Calculated properties

Compound, Theory, Remark, ΔE_rxn (species adsorbed separately) [eV]
elementary step cyclo[CCHCH(O)CHCH]* + O* -> cyclo[CCCHCH(O)CH]* + OH* on the Ir(100) surface, r2SCAN+rVV10//rev-vdW-DF2, not checked against measurements, -0.16